DFT results

At the r2SCAN level, H interstitial near the Si(001) interface with HfSiO$_{4}$ (4.1 Å into the amorphous HfSiO4 from interface 2, the lower (001) face of Si against HfSiO4, bonded to 1 O at charge +1, bonded to 1 Hf + 1 Si at charge -1, Fermi level at the VBM of Si, against H2 molecules) (remark: one site in one model; includes a wider rearrangement of the stack; not checked against measurements) shows a formation energy, charge state +1 of -0.32 eV.
According to HSE06 (relaxed in HSE06), chlorine incorporated in place of oxygen in an amorphous In-Zn-O network (In-to-Zn ratio of 1 to 5) (mean across sites, E$_{F}$ at CBM, reservoirs ½Cl$_{2}$ and ½O$_{2}$) (remark: a learned potential made the glass; not checked against measurements; some sites trap no further electrons) has a formation energy of the defect in the +1 charge state of 1.09 eV.
At the rev-vdW-DF2 level, cyclo-C(CH$_{2}$O)CHCHCHCH adsorbed on Rh(100) (remark: this method missed its lab check) shows a ΔE$_{f}$ (vs. H$_{2}$O(g), CH$_{4}$(g), H$_{2}$(g)) of 4.34 eV.
According to DD-PBE0, substitutional N at the O site in a-InGaZnO with In:Ga:Zn = 1:4:1 (at an O site with original Ga–O bond lengths of 1.85, 1.91 and 2.01 Å, E$_{F}$ at the CBM, referenced to ½N$_{2}$ and ½O$_{2}$) (remark: a learned potential made the glass; not checked against measurements, and a related check on crystals missed; one site in one model; includes a lasting rearrangement of the glass) has a formation energy of the defect in the -1 charge state of 2.72 eV.